Calculated properties

orthorhombic IrF4 [Fdd2, No. 43] by r²SCAN => m*_DOS (electrons) 8.2 m_e, NC (300 K) 5.9e+20 per cm³, ΔE to next CB (same spin) 0.00 eV, spin splitting between the conduction band edges 1.67 eV, mh* 8.6 m_e, hole DOS effective mass 12 m_e
trigonal Mo2PuRbO8 [P-3m1, No. 164] by r²SCAN => m*_DOS (electrons) 7.6 m_e, NC (300 K) 5.3e+20 per cm³, ΔE to next CB (same spin) 0.00 eV, spin splitting between the conduction band edges 0.40 eV, hole DOS effective mass 26 m_e, effective density of states in the valence band at 300 K 3.4e+21 per cm³